DFT results

| Formula | Case | Functional | Remark | Energy required for removal at the least strongly held site found, any ligands being taken from the surface [eV] |
|---|---|---|---|---|
| monolayer Cl-terminated Si(111) (one Cl per top Si atom) after uptake of a further 6.9 Cl atoms per nm² | removal of one surface atom as SiCl3(g), cell area 1.15 nm² | rev-vdW-DF2//r2SCAN+rVV10 | not checked against measurements; a rebuilt layer, which a real surface needn't reach; an upper bound | 1.85 |
| initially bare HfO2(-111) (monoclinic phase), 10.7 O/nm² exchanged, 2 F in for every O out | removal of one surface atom as HfF4(g), cell area 1.31 nm² | RPBE//r2SCAN+rVV10 | not checked against measurements; a rebuilt layer, which a real surface needn't reach; an upper bound | 1.40 |
| Cu(111) surface carrying 6.1 adsorbed iodine atoms per nm², with no termination before adsorption | removal of one surface atom as CuI2(g), cell area 0.66 nm² | RPBE//r2SCAN+rVV10 | not checked against measurements; an upper bound | 2.76 |
| Al(110) surface carrying 8.9 adsorbed iodine atoms per nm², with no termination before adsorption | removal of one surface atom as AlI3(g), cell area 0.90 nm² | r2SCAN+rVV10 | not checked against measurements; a rebuilt layer, which a real surface needn't reach; an upper bound | 1.21 |